Calculated properties

Q: What does r²SCAN molecular dynamics give for the recoil ejection of CuF from the surface of (111) surface of copper, initially bare, with 6.1 fluorine atoms added per square nanometer (recoil of 5.356 eV along the outward normal given to the entire CuF group with the ligands it shares with neighbours, 9 Cu–Cu and 2 F–Cu surface bonds, Cu 1.44 Å beneath the top atom, cell area 0.66 nm², 0 K, one trajectory) (remark: may be off, as the trajectory didn't conserve energy well)?
A: The change in CuF height from 0 to 15.46 fs is 0.530 Å, the change in CuF height from 0 to 31.11 fs is 1.03 Å, the change in CuF height from 0 to 47.9 fs is 1.50 Å, the change in CuF height from 0 to 70.34 fs is 2.07 Å, the change in CuF height from 0 to 93.23 fs is 2.56 Å and the change in CuF height from 0 to 119.38 fs is 3.06 Å.